Computed values

CoZnGa (No. 47) was studied in r²SCAN + spin-orbit coupling, where its magnetic anisotropy constant equals 0.11 MJ/m³ and its magnetic anisotropy energy equals 0.031 meV per magnetic atom. GdO(NO3) (No. 39) was studied in r²SCAN + spin-orbit coupling, where its magnetic anisotropy constant equals 0.0076 MJ/m³ and its magnetic anisotropy energy equals 0.0035 meV per magnetic atom. Within r²SCAN + spin-orbit coupling, LaMnAs2 (No. 139) is found to have a magnetic anisotropy constant of 0.77 MJ/m³ and a magnetic anisotropy energy of 0.43 meV per magnetic atom. Within r²SCAN + spin-orbit coupling, Mg2VPd9 (P4/mmm) is found to have a magnetic anisotropy constant of -0.046 MJ/m³ and a magnetic anisotropy energy of -0.052 meV per magnetic atom. CrNi2 (Cmcm) was studied in r²SCAN + spin-orbit coupling, where its magnetic anisotropy constant equals 0.20 MJ/m³ and its magnetic anisotropy energy equals 0.041 meV per magnetic atom. Zr2Fe3Ni4 (No. 12) was studied in r²SCAN + spin-orbit coupling, where its magnetic anisotropy constant equals 0.23 MJ/m³, its magnetic anisotropy energy equals 0.057 meV per magnetic atom, its magnetic anisotropy field equals 0.76 T, its magnetic hardness parameter equals 0.71 and its bound on the energy product equals 114 kJ/m³. K3Na3MnCl8 (No. 166) was studied in r²SCAN + spin-orbit coupling, where its magnetic anisotropy constant equals 0.0009 MJ/m³ and its magnetic anisotropy energy equals 0.0023 meV per magnetic atom. SrEuSi2N4 (No. 82) was studied in r²SCAN + spin-orbit coupling, where its magnetic anisotropy constant equals -0.36 MJ/m³ and its magnetic anisotropy energy equals -0.23 meV per magnetic atom. Within r²SCAN + spin-orbit coupling, CrRh2Au (No. 123) is found to have a magnetic anisotropy constant of -0.40 MJ/m³ and a magnetic anisotropy energy of -0.15 meV per magnetic atom. double perovskite Ca2CrTaO6 was studied in r²SCAN + spin-orbit coupling, where its magnetic anisotropy constant equals 0.0073 MJ/m³ and its magnetic anisotropy energy equals 0.0052 meV per magnetic atom. Mg5Co (No. 12) was studied in r²SCAN + spin-orbit coupling, where its magnetic anisotropy constant equals 0.013 MJ/m³ and its magnetic anisotropy energy equals 0.0094 meV per magnetic atom. Within r²SCAN + spin-orbit coupling, NiRhPt2 (No. 139) is found to have a magnetic anisotropy constant of 7.39 MJ/m³, a magnetic anisotropy energy of 1.3 meV per magnetic atom, a magnetic anisotropy field of 35 T, a magnetic hardness parameter of 5.72 and a bound on the energy product of 57 kJ/m³. Within r²SCAN + spin-orbit coupling, MgMn3F8 (No. 221) is found to have a magnetic anisotropy constant of 0.015 MJ/m³. MnP2S6 (R3) was studied in r²SCAN + spin-orbit coupling, where its magnetic anisotropy constant equals -0.036 MJ/m³ and its magnetic anisotropy energy equals -0.042 meV per magnetic atom. TiCrCo (No. 74) was studied in r²SCAN + spin-orbit coupling, where its magnetic anisotropy constant equals 0.069 MJ/m³ and its magnetic anisotropy energy equals 0.0084 meV per magnetic atom. Ti5Mn4Ag (No. 123) was studied in r²SCAN + spin-orbit coupling, where its magnetic anisotropy constant equals -0.084 MJ/m³ and its magnetic anisotropy energy equals -0.019 meV per magnetic atom.